* WAs₂ (C2/m), N_As defect (6-fold site), 1 out of 24: r²SCAN+D3(BJ)-ATM energy of substitution 1.41 eV
* Sr₂Pd₄Zn₅ (Fmmm), Cd_Zn defect (site 3 of 3), 1 out of 15: r²SCAN energy of substitution 0.37 eV
* Li2Tl (Cmcm), In substituting for Tl, 1 in 12: HSE (remark: doubtful: it includes the strain energy of another functional's geometry) energy of substitution -0.16 eV
* YCrO₄F (C2/m), S_O defect (site 1 of 3), 1 out of 16: GGA-PBEsol energy of substitution 2.92 eV